the gas-phase electron-impact dissociative ionization e + AsH2(NH2) → AsH2⁺ + NH2 + 2e was studied in B2GP-PLYP-D3(BJ)//ωB97X-D3(BJ) (remark: not checked against measurements), where its E_th (thermochemical, 0 K) equals 12.00 eV.
Within DD-PBE0, F occupying the oxygen site in amorphous 2:2:1 In-Ga-Zn oxide (mean over sites, Fermi level at the conduction band minimum, against ½F2 and ½O2) (remark: a learned potential made the glass; not checked against measurements; some sites trap no further electrons) is found to have a defect formation energy E^f[X^q] for q = +1 of -0.57 eV.
the decomposition of surface-bound SiH3SiH2SiH2 to surface-bound SiH3SiH2 and SiH2 on silicon-terminated Mo5Si3(110) was studied in RPBE//rev-vdW-DF2 (remark: a bond is so stretched that an adsorbate may be little more than its pieces), where its energy barrier for the surface reaction from the adsorbed initial state equals 0.58 eV.
the reaction Ir(acac)3(g) + 69/2 H2O2(g) → Ir(s) + 15 CO2(g) + 45 H2O(g) (acac: acetylacetonate) was studied in rev-vdW-DF2 (remark: this method missed its lab check, putting depositions too far uphill), where its electronic contribution to the reaction energy equals -106.23 eV, its Gibbs reaction energy at 200 °C, all gases at 1 bar each equals -123.19 eV, its Gibbs reaction energy at 300 °C, all gases at 1 bar each equals -126.52 eV and its Gibbs reaction energy at 400 °C, all gases at 1 bar each equals -129.77 eV.
Within DFT-r2SCAN, an O vacancy with added H near the interface of amorphous SiO2 on amorphous InGaZnO4 (model 2) (5.7 Å into the amorphous SiO2 from interface 1) (remark: one site in one model; the passivant doesn't stay bonded at the defect; its depth differs with its charge; not checked against measurements) is found to have a binding energy with respect to atomic H (positive = exothermic binding) at E_F = E_V of amorphous InGaZnO4 of 4.36 eV and a binding energy of H relative to a free H atom (positive if bound), Fermi level at midgap of amorphous InGaZnO4 of 3.60 eV.
Within ωB97M-V/SMD//B3LYP-D4, Si–N bond cleavage in Si(NH2)2F-NHSiH3 (silicon nitride cluster model) via acid hydrolysis with aqueous H3O⁺ (associative attack at 1 molar etchant, with 3 more water molecules included explicitly) (remark: this method missed its lab check; the change with temperature is unreliable; probably overstates the barrier, as another protonated group would leave first; ωB97M-V's Si-N barriers are far below those from measured etch rates) is found to have an activation free energy at 80 °C (largest rise from the reactants or any earlier minimum) of 36.4 kJ mol⁻¹, a log10(k_Eyring/s⁻¹) per bond at 80 °C with 1 mol/L etchant of 7.5, an activation free energy at 160 °C (largest rise from the reactants or any earlier minimum) of 39.7 kJ mol⁻¹ and a log10(k_Eyring/s⁻¹) per bond at 160 °C with 1 mol/L etchant of 8.2.
In experiments on Ni2Si (Pnma), the work function is 4.94 eV. Within r2SCAN+rVV10//rev-vdW-DF2, a (110)-oriented Ni2Si surface [Pnma] (outer planes as cut: Ni/Ni/Ni/Ni at depths of 0.0/0.4/0.6/1.0 Å, axes: 5.0 × 3.7 × 7.0 Å) (remark: not checked against measurements) is found to have an E_vac − E_F of 4.64 eV.
a parallel bilayer of H-MoTe2 midway between AbA BcB and AbA CaC stacking (under +1% biaxial strain, stacking listed bottom to top, anions in uppercase) was studied in r2SCAN+rVV10 (remark: not checked against measurements), where its ΔE relative to AbA BcB stacking equals 19.44 meV per unit cell and its spacing of the atomic planes bounding the van der Waals gap equals 3.682 Å.
A C atom (bonded to O and 2 C) of intact adsorbed acetylacetone (enol) on clean TiN(100) surface (θ = 0.86 nm⁻²) was studied in r2SCAN ΔSCF on r2SCAN+rVV10 geometries (remark: not checked against measurements), where its core-level C 1s binding-energy shift (relative to C bonded to O and 2 C in gaseous Hacac, 1.25, 1.43 and 1.50 Å from its heavy neighbours, after adding the adsorbate-free surface's work function) equals -4.12 eV, its initial-state part of the C 1s shift (relative to C bonded to O and 2 C in gaseous Hacac, 1.25, 1.43 and 1.50 Å from its heavy neighbours, after adding the adsorbate-free surface's work function) equals -1.25 eV and its final-state (screening) part of the C 1s shift (relative to C bonded to O and 2 C in gaseous Hacac, 1.25, 1.43 and 1.50 Å from its heavy neighbours, after adding the adsorbate-free surface's work function) equals -2.87 eV.
Within LAK + Boltzmann transport, melt-quenched TiN thin film on bcc Mo(110) (layer atom density 45 per nm², sample mean (N = 2), simulation cell area 112 Å²) (remark: the same calculation in r2SCAN missed its lab check; a learned potential made the layer; so thin a layer can crystallize, which makes the result depend on the cell) is found to have a fraction of drift momentum lost in surface scattering, 1 - p (0 if specular) of 0.727, a resistivity size-effect coefficient per surface, Δρ × t, thick-film limit, average over current directions of 7.91 μΩ cm nm, a Δρ·d per surface, thick-film limit, I ∥ [001] of 9.31 μΩ cm nm and a Δρ·d per surface, thick-film limit, I ∥ [1-10] of 6.52 μΩ cm nm.
Within DFT-r2SCAN, Ca-doped tetragonal (P42/nmc) HfO2 with Ca on 3.12% of cation sites and compensating vacancies on 1.56% of O sites (polar-phase (001) in-plane lattice, ε_∥ = -2%, this phase in its lowest-energy epitaxial orientation, single quasirandom Hf31CaO63 supercell) (remark: the same calculation in r2SCAN+rVV10 missed its lab check) is found to have a ⟨ε^S⟩, static relative permittivity of 58.5, an ε_⊥ at constant strain (4-fold axis in-plane) of 88.8, a minimum principal static dielectric constant (clamped, constant strain) of 18.5, an intermediate principal value of the clamped static dielectric tensor of 67.8 and a largest principal static dielectric constant at fixed strain of 89.2.
The band of the torsion of OH bonded to Ga (mixed with the Ga-O stretch of OH bonded to Ga; torsion of OH2 bonded to Ga; the highest in wavenumber of 4 such; one mode per cell) on GaN(0001) with 0.75 ML OH and 0.25 ML H2O on the top-layer Ga atoms (A_cell = 1.0 nm²) was studied in r2SCAN+rVV10 (remark: the slab has an unscreened polarization field), where its harmonic vibrational frequency equals 641 1/cm.
Within transition-state theory on HSE06-D3(BJ)//r2SCAN+rVV10, the reaction O-H* + AlMe3 → O-AlMe2* + CH4 (AlMe3 = trimethylaluminium) at a full inhibitor layer of aniline (bound by aniline + OH* → C6H6N* + H2O; 4.5 per nm²), less one molecule per cell, on a-Al2O3 with a surface OH coverage of 7.2 per nm² (1.11 nm² supercell, gas pressure 10 Pa) (remark: not checked against measurements; one patch of a glass that a learned potential made; the slab has a lower form; with estimated vibrations) is found to have a log10(k/s⁻¹) from the adsorbed state at 250 °C of -0.7.
Within optB88-vdW//rev-vdW-DF2, the reaction MoO2Br* → MoOBr* + O* on Si-terminated tetragonal MoSi2(112) (remark: the same calculation in rev-vdW-DF2 missed its lab check; the surface itself rearranges) is found to have an energy barrier for the surface reaction from the adsorbed initial state of 1.01 eV.
Within DFT-r2SCAN, a Ga vacancy near the interface of Al2O3 on GaN(0001) (4.2 Å into GaN from interface 2, N-face GaN (000-1) / Al2O3, 4-fold N coordination) (remark: one site in one model; a metastable level in HSE06; a broken-symmetry spin state; the same calculation in HSE06 missed its lab check) is found to have a trap energy E_T − E_V for the +1/0 transition, with respect to the GaN valence band of 0.07 eV.
Within DFT-r2SCAN, interstitial F at the B20 CoSi(001)/Ti-terminated TiN(111) interface (most stable solute position, Γ = 1/1.15 atoms/nm², 6:15 interface supercell, twisted by 0°, TiN lattice strained 1.5% and -2.4%) (remark: an idealized interface, with no sites tried inside the TiN; may not be fully relaxed; the host has moments that may be an artifact; the interface was relaxed in a higher electronic state) is found to have a d_min(F-Ti) at the F solute of 1.94 Å, a d_min(F-Si) at the F solute of 2.29 Å, a d_min(F-N) at the F solute of 2.45 Å, a Bader charge of the F solute of -0.84 e, a μ_Hirshfeld(F solute) of 0.00 μB and a F solute Voronoi volume of 10.4 Å^3.
Within RPBE//r2SCAN+rVV10, the reaction RuO4 → RuO3* + O* on bare tetragonal W2N(001), of the β-Mo2N type (slab cell with a surface area of 1.46 nm²) (remark: r2SCAN+rVV10 missed its lab check on barriers; a higher saddle may lie on the way; its electronic state is in doubt; other bonds change too; the saddle may be that of another motion; the slab has a lower form) is found to have an activation barrier from the adsorbed state of 1.12 eV and a transition-state energy referenced to the reactants at infinite separation of -7.36 eV.
the second intermediate in the aqueous cleavage of the Ge-O bond of GeCl3-OGeH3 (a cluster model of GeO2) by H2O2 (keeping its O-O bond) (3 further explicit waters, etchant at 1 mol/L, associative path; at this point: adduct) was studied in ωB97M-V/SMD//B3LYP-D4, where its Wiberg bond order (WBO) of the germanium–oxygen bond to the leaving group equals 0.72, its partial charge on the central Ge from IAO population analysis equals 1.33 e and its q_IAO(leaving O) equals -0.89 e.
An ordered monolayer of the phosphonic acid C4H11O3P (R-PO(OH)2 → RPO3H* + H*, R = butyl, H* on a surface anion) on HfO2(001) (monoclinic, clean surface) (packing density 2.53 molecules/nm², 2 per supercell) was studied in BEEF-vdW on rev-vdW-DF2 geometries (remark: not checked against measurements; protons moved, so the layer isn't quite the equation's product; includes a rearrangement of the surface), where its monolayer formation energy per molecule from the uncoated substrate and the vapor (negative values favorable) equals -3.06 eV.
Within DD-PBE0, O at an interstitial site in amorphous In-Ga oxide (In:Ga = 1:5 at. ratio) (at a site where it rests at charge 0 as a peroxide ion, with O bonded to Ga at 1.88 Å, In at 2.13 Å, and O bonded to Ga at 1.86 Å) (remark: a learned potential made the glass; not checked against measurements, and a related check on crystals missed; a single hole may be bound too weakly; one site in one model; includes a lasting rearrangement of the glass) is found to have an E_c − ε(1-/2-) of 2.20 eV and an ε(1-/2-) − E_v of 2.13 eV.
MgO:Be (rock salt, 1 Be_Mg in 16 f.u.) ((111)-oriented film under -1% biaxial strain, space group Cm) was studied in r2SCAN+rVV10 (remark: not checked against measurements), where its O character of the VBM equals 0.98, its oxygen character of the conduction-band-edge states equals 0.50, its magnesium character of the conduction-band-edge states equals 0.43 and its beryllium character of the conduction-band-edge states equals 0.07.
N on Zr's site in free-standing monolayer ZrNCl (β) was studied in DFT-HSE06, where its thermodynamically stable charge state with the Fermi level at mid-gap equals 1 e, its maximum stable defect charge q_max equals 1 e and its lowest stable charge state equals -1 e.
HF-adsorbed Ge(100) (θ = 1.6 HF/nm², clean starting surface: p(2×2), buckled dimers) (A = 1.28 nm² per surface cell) was studied in r2SCAN+rVV10, where its mean Bader charge of added H bonded to 1 Ge equals -0.28 e and its average H-Ge distance for added H with 1 bonded Ge neighbors equals 1.534 Å.
wurtzite-type AlN with boron substituted on 4.17% and lanthanum on 4.17% of the cation sites (zero stress, one Al44B2La2N48 special quasirandom structure (SQS)) was studied in r2SCAN+rVV10 (remark: not checked against measurements), where its cell parameter a equals 3.117 Å and its lattice constant c equals 5.000 Å.
The reaction Ru(dmbd)(CO)3 → Ru(dmbd)(CO)2* + CO (Ru(dmbd)(CO)3 = tricarbonyl(2,3-dimethylbutadiene)ruthenium) at a full inhibitor layer of acetic acid (bound by AcOH + OH* → C2H3O2* + H2O; 0.7 per nm²) on methylated amorphous SiO2 (a model of SiOCH), with 2.8 Si-CH3 and 1.4 OH per nm² (1.45 nm² cell, gas at 10 Pa) was studied in transition-state theory on optB88-vdW//r2SCAN+rVV10 (remark: not checked against measurements; an unconfirmed saddle; one patch of a glass that a learned potential made; the slab may have a lower form; with estimated vibrations), where its base-10 logarithm of the per-site net rate in s⁻¹ at 150 °C, assuming no competing reactions equals -11.7, its base-10 logarithm of the per-site net rate in s⁻¹ at 250 °C, assuming no competing reactions equals -9.8 and its base-10 logarithm of the per-site net rate in s⁻¹ at 350 °C, assuming no competing reactions equals -8.5.
splitting of chemisorbed SiCl2CH3 into adsorbed SiClCH3 and a chlorine adatom on Si-terminated WSi2(112) with the tetragonal structure was studied in harmonic transition-state theory on optB88-vdW//rev-vdW-DF2 (remark: the same calculation in rev-vdW-DF2 missed its lab check on barriers; no saddle, as the path falls straight to the products), where its log10 k_fwd (s⁻¹) at 200 °C equals 8.5, its log10 k_fwd (s⁻¹) at 300 °C equals 9.1, its log10 k_fwd (s⁻¹) at 400 °C equals 9.5 and its log10 of the reverse rate constant in s⁻¹ at 300 °C, per site at unit coverages equals 6.7.
Within DFT-r2SCAN, interstitial H in a non-crystalline In-Ga-Zn mixed oxide (In:Ga:Zn = 3:1:2 by moles of metal) (q = -1, H–Zn = 1.68 Å, H–In = 1.92 Å, nearest O at 2.49 Å from H) (remark: a learned potential made the glass; this method's wavenumbers just missed their lab check) is found to have a highest harmonic vibrational frequency of H of 1620 1/cm and a net charge on H by Bader partitioning of -0.48 e.
Within DFT-r2SCAN, an O atom (bonded to 2 Ga; to 2 Ga and 1 Zn without the defect; 2.41 Å from the defect) at an O vacancy holding one H (charge -1; as H on metal; the missing O was bonded to 1 In, 2 Ga and 1 Zn; nearest metals Ga at 1.9 Å, Ga at 2.2 Å, In at 2.3 Å, Ga at 2.9 Å and Zn at 3.0 Å) in low-density non-crystalline InGaZnO4 (mass density 4.75 g/cm³) (remark: not checked against measurements; a learned potential made the glass; metals trap two of the electrons, and in HSE06 such forms are almost never as stable as charge +1; without the cell's charged background, about 0.2 eV higher per unit of positive charge; with the core hole its sign may differ) is found to have an initial-state O 1s binding energy relative to the average for oxygen in the defect-free film of -1.09 eV and an initial-state O 1s core-level binding energy shift relative to the same atom in the defect-free structure of -0.41 eV.
Within PBE0-D3(BJ), gaseous CoCl is found to have an energy of the quintet relative to the triplet of 35.1 kJ/mol and an E_BS − E_T (broken-symmetry singlet vs triplet) of 75.9 kJ mol⁻¹.
Within r2SCAN+rVV10, wurtzite-type ZnO with lithium substituted on 4.17% and gallium on 4.17% of the cation sites (zero stress, one Zn44Li2Ga2O48 special quasirandom structure (SQS)) (remark: not checked against measurements) is found to have a static dielectric tensor component ε_11 = ε_22 at constant strain (3 ∥ c) of 8.64 and a low-frequency dielectric constant for E ∥ c, clamped cell of 9.47.
Within transition-state theory on optB88-vdW//r2SCAN+rVV10, the reaction Mo(CO)6 → Mo(CO)5* + CO on 4H-SiC(0001), with one H on each top Si atom (0.98 nm² cell, gas at 10 Pa) (remark: r2SCAN+rVV10 missed its lab check on sticking probabilities; on the hexagonally stacked one of this polytype's two terraces; the saddle may be that of another motion) is found to have an Arrhenius E_a of the reaction from the adsorbed state at 250 °C of 1.49 eV, a log10(k/s⁻¹) from the adsorbed state at 250 °C of -0.5, a log k_b (base 10, backward reaction, s⁻¹) at 250 °C of 6.9 and a log10 of the fraction of impinging molecules that react at 250 °C of -14.0.
Within detailed balance with unit sticking on rev-vdW-DF2, CH3F surface species on a RuAl(100) slab with aluminum termination (remark: this method missed its lab check on binding energies) is found to have a log10 k_des (s⁻¹) at 200 °C of 12.0, a log10 k_des (s⁻¹) at 300 °C of 12.4 and a log10 k_des (s⁻¹) at 400 °C of 12.6.